We ran HSE06 (partly with r2SCAN force constants) + T-matrix and Boltzmann transport on Li_Zn in indium gallium zinc oxide (ZnInGaO4) (R3m, no. 160) (orientationally averaged, ordered configuration, 1×10²⁰ cm⁻³ defects in the -1 charge state, without scattering by free carriers) (remark: the same calculation in r2SCAN missed its lab check on dopants that give free carriers; the defect's scattering is probably a little low; the real, disordered material conducts heat much less well) and found that its κL (300 K, defect IFC perturbation only) is 23.0 W m⁻¹ K⁻¹.

When Cu_Si in nickel monosilicide (NiSi) (Pnma, no. 62) is calculated with RPBE on r2SCAN geometries (remark: not checked against measurements), the solution energy of Cu relative to bulk Cu and bulk Si is 0.92 eV.

We ran r2SCAN+rVV10 on clean β-Si3N4(0001) with an adsorbed N atom (coverage of 0.67 × 10¹⁴ cm⁻²) (remark: the surface is metastable, as it has a lower form) and found that its E_def,surf is 3.02 eV, its ΔE_int of the deformed adsorbate and slab is -6.58 eV, its E_ads,nl (nonlocal dispersion part of the adsorption energy) is -0.10 eV, its ΔZPVE upon adsorption is 0.12 eV and its highest harmonic vibrational frequency of the adsorbate is 1352 cm^-1.

When an O vacancy near the interface of amorphous SiO2 on amorphous InGaZnO4 (4.3 Å into the amorphous SiO2 from interface 2, at a site bonded to 2 Si) is calculated with TASK (remark: one site in one model; a metastable level in HSE06; not converged with the cell's size; the same calculation in HSE06 missed its lab check), the thermodynamic charge-state transition energy (+1/0) measured from the valence band top of amorphous InGaZnO4 is 0.14 eV.

We ran rev-vdW-DF2 on the reaction CH3C(O)2CHC(CH3)O* + O* → CH3C(O)2CHC(CH2)O* + OH* on Ru(10-11) (remark: the barrier may be too low, as DFT didn't follow the whole path) and found that its C–H distance in the transition state, breaking bond is 1.55 Å, its H-O bond length in the transition state (forming bond) is 1.11 Å, its absolute value of the transition-state imaginary frequency, frozen slab is 424 cm^-1, its transition-state net Bader charge of the adsorbate is -2.17 e and its ZPE(TS) − ZPE(reactant state) is -0.11 eV.

We ran rev-vdW-DF2 on r2SCAN+rVV10 geometries on Mg single atom on pristine 2D hexagonal bilayer SiO2, free-standing (remark: the same calculation in r2SCAN+rVV10 missed its lab check) and found that its depth of the deepest binding site below the free-atom energy (positive if bound) is 0.12 eV and its transition-state energy for penetration relative to the free atom is 1.20 eV.

When ZrCl4 adsorbed on a full inhibitor layer of (dimethylamino)trimethylsilane (bound by SiMe3(NMe2) → SiC5H14N* + ½ H2; 2.0 per nm²), less one molecule per cell, on clean W(110) surface (lateral cell area 1.48 nm², under 10 Pa of gas) is calculated with transition-state theory on r2SCAN+rVV10 (remark: not checked against measurements; with estimated vibrations), the log10 of the equilibrium fractional coverage by the intact molecule at 250 °C, ignoring reactions is 0.0.

When the reaction SiH2Cl2(g) → SiHCl2* + H* (dissociative adsorption) at two bonded surface atoms (bare Si and bare Si) on otherwise H-terminated Si(110) (surface cell area 1.25 nm²) is calculated with RPBE//r2SCAN+rVV10 (remark: not checked against measurements), the adsorption energy prior to reaction, negative for binding is 0.24 eV and the reaction energy with the separated reactants as the zero of energy, to the product is -1.54 eV.